Computed values

1. Sn2Nb15Mg3 (No. 115), (110) facet: r²SCAN surface energy 1.9 J/m²
2. Cd4Hg3Te6I2 (No. 8), (010) facet: r2SCAN+rVV10 surface energy 0.2 J/m²
3. InCd2SbTe2 (No. 44), (132) facet: r²SCAN surface energy 0.3 J/m²
4. Ti2In3S8 (No. 44), (211) facet: r²SCAN (remark: may be polar) surface energy 0.3 J/m²